Calculated properties

crystal, space group, theory, result
CsTi₃GaSb₄, "P6/mmm, hexagonal", r2SCAN+rVV10, ρ_calc 5.44 g/cc; energy relative to the most stable decomposition products 154 meV/atom; cohesive energy of the solid 3.72 eV per atom; total density of states (TDOS) at EF 0.28 per eV per atom
Ba₂₃Pb(BO₃)₈P₈(01-12) surface, "P3m1, trigonal", r²SCAN, E_surf 0.69 J/m^2
W2CoIr3, P21/m, r²SCAN, ΔEf -0.23 eV per atom
CoPt₃Al₄, "Im-3m, cubic", r²SCAN, largest local moment 1.55 μB; saturation magnetization 0.17 T; abs(P(EF)) 7 %; ferromagnetic stabilization energy relative to the lowest competing magnetic order 10 meV per magnetic atom
CaCuSbS3, Pmn21, r2SCAN+rVV10, bulk modulus B0 38 GPa
Ba₂Bi, "I4/mmm, tetragonal", r2SCAN+rVV10, elastic shear modulus 16 GPa; modulus of elasticity in tension 39 GPa
NaMn₄B₄, "P4₂/n, tetragonal", r²SCAN, largest local moment 2.28 μB; saturation magnetization 1.03 T; abs(P(EF)) 33 %; ferromagnetic stabilization energy relative to the lowest competing magnetic order 14 meV per magnetic atom
Sc₃Si₂S, "Pmmn, orthorhombic", r²SCAN, ΔEf -1.29 eV per atom